Computed values

Within r2SCAN, orthorhombic VZn5Pt3 (space group Imm2) is found to have a ΔHf of -0.4 eV atom⁻¹.

rhombohedral Sn2Ge3SeTe4 (space group R3m) was studied in HSE06, where its ΔHf equals -0.2 eV atom⁻¹.

Within MACE-MPA-0 (machine-learned potential), tetragonal CuAuSn (space group I4/mmm) is found to have a ΔHf of -0.1 eV atom⁻¹.

Within LDA, As4SeS3Br4 (space group Cm) is found to have a ΔHf of -0.5 eV atom⁻¹.

InNbO4 (space group C2/c) was studied in WC (remark: doubtful: it includes the strain energy of another functional's geometry), where its ΔHf equals -2.2 eV atom⁻¹.

Within r2SCAN, monoclinic Na2Li2Ta3NbTe8 (space group Cm) is found to have a ΔHf of -0.7 eV atom⁻¹.

monoclinic Cd3Zn2Te5 (space group Cm) was studied in r2SCAN+rVV10 (remark: doubtful: it includes the strain energy of another functional's geometry), where its ΔHf equals -0.5 eV atom⁻¹.

orthorhombic Ti3GaO (space group Cmcm) was studied in r2SCAN, where its ΔHf equals -1.5 eV atom⁻¹.

trigonal NiSnSb2 (space group P3m1) was studied in SevenNet-0 (machine-learned potential) (remark: doubtful: it relaxed to a cell whose proportions differ from the given one's by over 8%), where its ΔHf equals 0.1 eV atom⁻¹.

Within HSE06, monoclinic CuIn2Sn2 (space group C2/c) (remark: doubtful: it includes the strain energy of another functional's geometry) is found to have a ΔHf of 0.0 eV atom⁻¹.

An ultrathin sheet of rhombohedral Sn3TeSe8 (space group R-3m) (1 layer) was studied in r2SCAN+D3(BJ), where its ΔHf equals -0.2 eV atom⁻¹.

Within PET-OMat-S (machine-learned potential), tetragonal Ir4Ni4Pd (space group I4/mmm) is found to have a ΔHf of 0.1 eV atom⁻¹.